Relaxed structures from a DFT study of C on Ge's site next to P on Ge's site in Ge (Fd-3m); at the measured lattice

They can include metastable forms, forms that only their symmetry keeps from distorting, and reference structures, such as a clean host or a free molecule. Many lattices were held, and may come from another functional. Learned potentials proposed many of the starting structures, and made any amorphous part.

A supercell with the defect (1 C, 62 Ge and 1 P atoms, charge -1), relaxed in r2SCAN:
64
Lattice="-11.3141 0.0001 0 -0.0001 11.3155 0 0 0 -11.3156" pbc="T T T"
Ge -4.866 0.732 -10.711
Ge -2.119 3.436 -10.725
Ge -1.984 9.236 -10.651
Ge -10.607 0.57 -10.603
Ge -7.779 3.52 -10.629
Ge -10.584 6.336 -10.591
Ge -4.914 6.378 -10.632
Ge -7.728 9.175 -10.59
Ge -3.515 4.907 -9.254
Ge -3.486 10.623 -9.252
Ge -6.332 2.111 -9.242
Ge -0.71 2.066 -9.241
Ge -9.177 4.917 -9.181
Ge -6.316 7.764 -9.178
Ge -0.669 7.771 -9.186
Ge -9.151 10.568 -9.172
Ge -7.793 0.715 -7.766
Ge -2.135 0.712 -7.773
Ge -10.635 3.51 -7.796
Ge -4.958 3.546 -7.809
Ge -7.773 6.364 -7.778
Ge -2.134 6.375 -7.79
Ge -10.583 9.176 -7.751
Ge -4.914 9.217 -7.793
Ge -3.56 2.144 -6.372
Ge -6.372 4.951 -6.366
Ge -0.725 4.952 -6.366
Ge -6.35 10.631 -6.38
Ge -0.704 10.604 -6.369
Ge -9.268 2.1 -6.323
Ge -9.176 7.766 -6.33
Ge -3.515 7.839 -6.321
Ge -7.831 3.548 -4.963
Ge -4.958 6.394 -4.962
Ge -4.964 0.728 -4.942
Ge -2.134 3.526 -4.939
Ge -10.635 6.381 -4.925
Ge -7.779 9.215 -4.934
Ge -2.12 9.311 -4.85
Ge -10.727 0.692 -4.844
Ge -6.395 2.151 -3.565
Ge -3.561 4.959 -3.558
Ge -9.269 4.909 -3.515
Ge -6.332 7.827 -3.525
Ge -0.709 7.827 -3.481
Ge -9.23 10.598 -3.495
Ge -1.024 1.963 -3.377
Ge -3.413 10.927 -3.41
C -2.477 0.998 -2.412
Ge -7.784 0.713 -2.127
Ge -10.727 3.429 -2.106
Ge -4.964 3.527 -2.142
Ge -7.793 6.35 -2.13
Ge -2.135 6.359 -2.127
Ge -4.865 9.296 -2.147
Ge -10.606 9.187 -1.986
Ge -3.413 1.997 -1.025
P -0.672 10.657 -0.758
Ge -9.231 2.08 -0.696
Ge -6.349 4.966 -0.73
Ge -0.705 4.954 -0.704
Ge -9.151 7.757 -0.667
Ge -3.485 7.838 -0.721
Ge -6.351 10.614 -0.713

A supercell with the defect (1 C, 62 Ge and 1 P atoms, charge -1), relaxed in HSE06:
64
Lattice="-11.3141 0.0001 0 -0.0001 11.3155 0 0 0 -11.3156" pbc="T T T"
Ge -4.864 0.73 -10.713
Ge -2.123 3.426 -10.725
Ge -10.6 0.564 -10.608
Ge -7.785 3.52 -10.628
Ge -10.59 6.334 -10.592
Ge -4.913 6.377 -10.631
Ge -7.726 9.173 -10.588
Ge -1.977 9.236 -10.65
Ge -3.514 4.901 -9.254
Ge -3.484 10.62 -9.255
Ge -6.331 2.113 -9.247
Ge -0.703 2.062 -9.244
Ge -9.18 4.919 -9.181
Ge -6.314 7.762 -9.177
Ge -0.673 7.77 -9.184
Ge -9.152 10.564 -9.17
Ge -7.79 0.717 -7.772
Ge -2.131 0.71 -7.777
Ge -10.632 3.509 -7.793
Ge -4.957 3.543 -7.807
Ge -7.775 6.363 -7.778
Ge -2.135 6.373 -7.788
Ge -4.913 9.216 -7.791
Ge -10.59 9.177 -7.749
Ge -3.555 2.143 -6.375
Ge -6.371 4.95 -6.365
Ge -0.724 4.954 -6.368
Ge -6.357 10.627 -6.381
Ge -0.709 10.604 -6.364
Ge -9.265 2.1 -6.32
Ge -9.18 7.767 -6.332
Ge -3.514 7.839 -6.316
Ge -7.825 3.542 -4.957
Ge -4.958 6.391 -4.958
Ge -4.959 0.721 -4.949
Ge -2.129 3.53 -4.944
Ge -10.632 6.379 -4.923
Ge -7.785 9.213 -4.934
Ge -10.733 0.697 -4.842
Ge -2.124 9.31 -4.841
Ge -6.381 2.148 -3.562
Ge -3.555 4.96 -3.556
Ge -9.266 4.905 -3.514
Ge -6.331 7.831 -3.527
Ge -0.703 7.83 -3.476
Ge -9.232 10.604 -3.494
Ge -1.036 1.966 -3.381
Ge -3.413 10.936 -3.404
C -2.51 1.039 -2.453
Ge -7.779 0.714 -2.128
Ge -10.733 3.427 -2.112
Ge -4.959 3.534 -2.134
Ge -7.79 6.356 -2.132
Ge -2.131 6.362 -2.125
Ge -4.864 9.298 -2.145
Ge -10.6 9.193 -1.979
Ge -3.412 1.99 -1.034
Ge -9.232 2.08 -0.702
Ge -0.709 4.949 -0.703
Ge -6.356 4.966 -0.726
Ge -9.152 7.755 -0.663
Ge -3.483 7.84 -0.718
Ge -6.353 10.611 -0.711
P -0.668 10.648 -0.748

A supercell with the defect (1 C, 62 Ge and 1 P atoms, charge -1), relaxed in PBEsol:
64
Lattice="-11.3141 0.0001 0 -0.0001 11.3155 0 0 0 -11.3156" pbc="T T T"
Ge -10.707 0.661 -10.687
Ge -4.911 0.734 -10.672
Ge -2.125 3.465 -10.678
Ge -2.075 9.329 -10.742
Ge -7.781 3.543 -10.618
Ge -10.601 6.374 -10.623
Ge -4.937 6.37 -10.612
Ge -7.776 9.191 -10.606
Ge -0.689 7.847 -9.262
Ge -6.354 2.127 -9.219
Ge -0.712 2.112 -9.215
Ge -3.523 4.929 -9.241
Ge -9.2 4.951 -9.195
Ge -6.352 7.783 -9.197
Ge -9.207 10.617 -9.241
Ge -3.527 10.638 -9.23
Ge -7.799 0.695 -7.764
Ge -2.134 0.714 -7.775
Ge -10.616 3.516 -7.778
Ge -4.953 3.544 -7.793
Ge -7.784 6.368 -7.783
Ge -2.133 6.377 -7.792
Ge -10.601 9.206 -7.79
Ge -4.937 9.198 -7.785
Ge -3.558 2.125 -6.364
Ge -6.37 4.954 -6.369
Ge -9.2 7.78 -6.365
Ge -6.312 10.633 -6.351
Ge -0.709 10.609 -6.371
Ge -9.228 2.115 -6.334
Ge -0.711 4.932 -6.347
Ge -3.523 7.827 -6.342
Ge -4.953 6.378 -4.959
Ge -7.781 9.202 -4.957
Ge -10.687 0.694 -4.878
Ge -4.893 0.701 -4.866
Ge -7.791 3.53 -4.945
Ge -2.158 3.466 -4.88
Ge -10.616 6.362 -4.932
Ge -2.123 9.263 -4.879
Ge -6.361 2.128 -3.542
Ge -9.228 4.919 -3.53
Ge -3.559 4.951 -3.537
Ge -6.354 7.804 -3.541
Ge -0.711 7.8 -3.527
Ge -9.208 10.608 -3.531
Ge -0.92 1.912 -3.328
Ge -3.329 10.812 -3.345
Ge -7.786 0.709 -2.124
Ge -10.688 3.463 -2.109
Ge -4.893 3.451 -2.115
Ge -7.799 6.348 -2.11
Ge -2.134 6.361 -2.128
Ge -10.706 9.27 -2.076
Ge -4.911 9.257 -2.148
C -2.129 0.632 -2.047
P -0.903 10.902 -1.002
Ge -3.33 1.932 -0.911
Ge -9.208 2.117 -0.707
Ge -6.311 4.937 -0.732
Ge -0.71 4.956 -0.708
Ge -9.206 7.826 -0.717
Ge -3.526 7.817 -0.735
Ge -6.361 10.614 -0.712

A supercell with the defect (1 C, 62 Ge and 1 P atoms, charge -1), relaxed in RPBE:
64
Lattice="-11.3141 0.0001 0 -0.0001 11.3155 0 0 0 -11.3156" pbc="T T T"
Ge -2.059 9.342 -10.756
Ge -10.707 0.643 -10.683
Ge -4.912 0.74 -10.673
Ge -2.126 3.462 -10.679
Ge -7.781 3.543 -10.619
Ge -10.599 6.374 -10.622
Ge -4.931 6.374 -10.614
Ge -7.771 9.189 -10.604
Ge -0.691 7.852 -9.267
Ge -6.358 2.125 -9.215
Ge -0.709 2.107 -9.217
Ge -9.201 4.949 -9.192
Ge -3.519 4.929 -9.241
Ge -6.348 7.781 -9.195
Ge -9.201 10.616 -9.236
Ge -3.523 10.638 -9.237
Ge -7.798 0.696 -7.759
Ge -2.134 0.714 -7.776
Ge -10.616 3.514 -7.778
Ge -4.953 3.546 -7.795
Ge -7.783 6.369 -7.783
Ge -2.128 6.382 -7.796
Ge -10.599 9.206 -7.789
Ge -4.93 9.2 -7.789
Ge -3.56 2.125 -6.364
Ge -6.371 4.953 -6.368
Ge -9.2 7.778 -6.363
Ge -6.31 10.632 -6.352
Ge -0.71 10.607 -6.37
Ge -9.231 2.111 -6.329
Ge -0.711 4.933 -6.349
Ge -3.519 7.827 -6.342
Ge -4.952 6.38 -4.961
Ge -7.78 9.204 -4.957
Ge -10.689 0.695 -4.874
Ge -4.898 0.701 -4.869
Ge -7.793 3.531 -4.946
Ge -2.154 3.471 -4.885
Ge -10.616 6.362 -4.93
Ge -2.125 9.264 -4.877
Ge -6.367 2.126 -3.541
Ge -9.232 4.914 -3.526
Ge -3.561 4.95 -3.538
Ge -6.357 7.8 -3.539
Ge -0.708 7.802 -3.522
Ge -9.213 10.6 -3.524
Ge -3.339 10.814 -3.352
Ge -0.924 1.916 -3.331
Ge -4.912 9.258 -2.153
C -2.141 0.639 -2.055
Ge -7.79 0.707 -2.122
Ge -10.69 3.459 -2.11
Ge -4.898 3.454 -2.115
Ge -7.798 6.343 -2.111
Ge -2.134 6.361 -2.129
Ge -10.706 9.266 -2.058
P -0.897 10.911 -1.011
Ge -3.339 1.938 -0.913
Ge -9.213 2.111 -0.699
Ge -6.309 4.938 -0.73
Ge -0.711 4.955 -0.706
Ge -9.2 7.82 -0.716
Ge -3.522 7.824 -0.735
Ge -6.361 10.613 -0.712
